compound & system & method & remark & E^f at EF of the metal electrode, vs. O2 molecules [eV] & E_scav(O), this site → interstitial in the electrode interior (negative = exothermic) [eV] & gettering energy of this site's O at pre-existing N vacancies in the electrode (negative = favorable) [eV] & O transfer energy from this site to the nearer interface (negative = favourable) [eV] \\
\hline
V_O defect in the TiN(001)–a-HfO2–TiN(001) sandwich & site in the amorphous HfO2 film with 3 Hf bonds, 9.2 Å from the electrode's outermost plane at interface 1, 8.6×10¹³ cm⁻² & LAK & one site in one model; includes a wider rearrangement of the stack; a lone defect's would differ; not checked against measurements & 6.38 & 8.29 & 1.86 & 2.14 \\